DFT results

Calculations on trigonal Mn2CuO6 (space group P-31m, No. 162) with r2SCAN+U yield an average Bader charge of Cu of 1.44 e, an average Bader charge of Mn of 2.02 e and an average Bader charge of O of -0.91 e.
With r2SCAN, we obtain for SrCu4P3 (space group P4/mmm) an average Bader charge of Sr of 1.37 e, an average Bader charge of Cu of 0.26 e and an average Bader charge of P of -0.81 e.
Calculations on monoclinic PtNi2Se6 (space group C2/m, No. 12) with r2SCAN+rVV10 yield an average Bader charge of Ni of 0.49 e, an average Bader charge of Pt of 0.15 e and an average Bader charge of Se of -0.19 e.
Calculations on triclinic NiCu2AgCl6 (space group P-1, No. 2) with r2SCAN+U yield an average Bader charge of Ag of 0.70 e, an average Bader charge of Cu of 0.80 e, an average Bader charge of Ni of 1.18 e and an average Bader charge of Cl of -0.58 e.
With r2SCAN+U, we obtain for monoclinic FeCuBaF7 (space group Cc, No. 9) an average Bader charge of Ba of 1.78 e, an average Bader charge of Cu of 1.44 e, an average Bader charge of Fe of 2.14 e and an average Bader charge of F of -0.76 e.
Calculations on cubic CuRuY2 (space group Fm-3m, No. 225) with r2SCAN yield an average Bader charge of Y of 1.51 e, an average Bader charge of Ru of -1.98 e and an average Bader charge of Cu of -1.04 e.
With r2SCAN, we obtain for monoclinic K3OsO6H2 (space group P21/m, No. 11) an average Bader charge of K of 0.87 e, an average Bader charge of Os of 2.73 e, an average Bader charge of O of -1.08 e and an average Bader charge of H of 0.57 e.
With r2SCAN+rVV10, we obtain for monoclinic C8H12Br2O4 (space group P21/c, No. 14) an average Bader charge of C of 0.53 e, an average Bader charge of H of 0.07 e, an average Bader charge of O of -1.19 e and an average Bader charge of Br of -0.12 e.
With r2SCAN+rVV10, we obtain for tetragonal Sn2CsCl5 (space group I4/mcm, No. 140) an average Bader charge of Cs of 0.87 e, an average Bader charge of Sn of 1.32 e and an average Bader charge of Cl of -0.70 e.
Calculations on rhombohedral Sc2Te3 (scandium(III) telluride) (space group R-3c, No. 167) with r2SCAN+rVV10 yield an average Bader charge of Sc of 1.69 e and an average Bader charge of Te of -1.13 e.
Calculations on orthorhombic SnMgSr (space group Pnma, No. 62) with r2SCAN yield an average Bader charge of Sr of 1.33 e, an average Bader charge of Mg of 1.39 e and an average Bader charge of Sn of -2.72 e.
With r2SCAN, we obtain for cubic Pt4MgY (space group F-43m, No. 216) an average Bader charge of Y of 1.81 e, an average Bader charge of Mg of 1.58 e and an average Bader charge of Pt of -0.85 e.
Calculations on tetragonal GaNi7P2 (space group I4/mmm, No. 139) with r2SCAN yield an average Bader charge of Ni of 0.04 e, an average Bader charge of Ga of 0.43 e and an average Bader charge of P of -0.36 e.
Calculations on tetragonal Pt5HfMg4 (space group P4/mmm, No. 123) with r2SCAN yield an average Bader charge of Mg of 1.63 e, an average Bader charge of Hf of 1.88 e and an average Bader charge of Pt of -1.68 e.
Calculations on monoclinic Sn4BiTe2Se (space group P2/m, No. 10) with r2SCAN+rVV10 yield an average Bader charge of Bi of -0.37 e, an average Bader charge of Sn of 0.63 e, an average Bader charge of Te of -0.63 e and an average Bader charge of Se of -0.88 e.
With r2SCAN+rVV10, we obtain for rhombohedral BeRb2Cs2Sb2 (space group R-3m, No. 166) an average Bader charge of Cs of 0.68 e, an average Bader charge of Rb of 0.74 e, an average Bader charge of Be of 1.35 e and an average Bader charge of Sb of -2.10 e.
With r2SCAN, we obtain for trigonal Ga3Rh2Ru (space group P-3m1, No. 164) an average Bader charge of Ru of -0.59 e, an average Bader charge of Rh of -0.68 e and an average Bader charge of Ga of 0.65 e.
With r2SCAN, we obtain for monoclinic Pr2(HPO3)3·H2O (space group P21/c, No. 14) an average Bader charge of Pr of 2.38 e, an average Bader charge of H of -0.10 e, an average Bader charge of P of 3.67 e and an average Bader charge of O of -1.53 e.
Calculations on InGa7Sb8 (space group F-43m) with r2SCAN+rVV10 yield an average Bader charge of In of 0.47 e, an average Bader charge of Ga of 0.38 e and an average Bader charge of Sb of -0.39 e.
Calculations on tetragonal AlAu5Ag (space group P4/mmm, No. 123) with r2SCAN yield an average Bader charge of Ag of 0.29 e, an average Bader charge of Au of -0.48 e and an average Bader charge of Al of 2.11 e.
Calculations on orthorhombic PbN2S2 (space group P212121, No. 19) with r2SCAN+rVV10 yield an average Bader charge of Pb of 1.19 e, an average Bader charge of N of -1.50 e and an average Bader charge of S of 0.91 e.
With r2SCAN, we obtain for monoclinic Sn2ZnLa2 (space group C2/m, No. 12) an average Bader charge of La of 1.36 e, an average Bader charge of Zn of -0.58 e and an average Bader charge of Sn of -1.07 e.
With r2SCAN, we obtain for LaYCo2Si4 (space group Pm) an average Bader charge of La of 1.41 e, an average Bader charge of Y of 1.68 e, an average Bader charge of Co of -0.70 e and an average Bader charge of Si of -0.42 e.
With r2SCAN, we obtain for orthorhombic AlGaMgO4 (space group Imma, No. 74) an average Bader charge of Mg of 1.75 e, an average Bader charge of Ga of 1.94 e, an average Bader charge of Al of 2.59 e and an average Bader charge of O of -1.57 e.
Calculations on monoclinic Zn2RhLa2 (space group C2/m, No. 12) with r2SCAN yield an average Bader charge of La of 1.29 e, an average Bader charge of Rh of -1.34 e and an average Bader charge of Zn of -0.62 e.
With r2SCAN+rVV10, we obtain for rhombohedral NpSc3Cs4Se8 (space group R-3m, No. 166) an average Bader charge of Cs of 0.76 e, an average Bader charge of Sc of 1.83 e, an average Bader charge of Np of 1.79 e and an average Bader charge of Se of -1.29 e.
Calculations on orthorhombic CuPd14Sb (space group Amm2, No. 38) with r2SCAN yield an average Bader charge of Pd of -0.07 e, an average Bader charge of Cu of 0.28 e and an average Bader charge of Sb of 0.71 e.
Calculations on rhombohedral Au4Ca3 (space group R-3, No. 148) with r2SCAN yield an average Bader charge of Ca of 1.42 e and an average Bader charge of Au of -1.07 e.
With r2SCAN, we obtain for orthorhombic RhScO3 (space group Cmcm, No. 63) an average Bader charge of Sc of 2.08 e, an average Bader charge of Rh of 1.32 e and an average Bader charge of O of -1.14 e.
With r2SCAN+rVV10, we obtain for monoclinic C4H5CoN9 (space group P21/c, No. 14) an average Bader charge of Co of 1.35 e, an average Bader charge of C of 0.70 e, an average Bader charge of N of -0.60 e and an average Bader charge of H of 0.25 e.
With r2SCAN, we obtain for orthorhombic Ga2PdNi5 (space group Pbam, No. 55) an average Bader charge of Ni of -0.10 e, an average Bader charge of Pd of -0.54 e and an average Bader charge of Ga of 0.51 e.
With r2SCAN, we obtain for monoclinic CuCaBaF7 (space group P21/c, No. 14) an average Bader charge of Ba of 1.76 e, an average Bader charge of Ca of 1.70 e, an average Bader charge of Cu of 1.74 e and an average Bader charge of F of -0.74 e.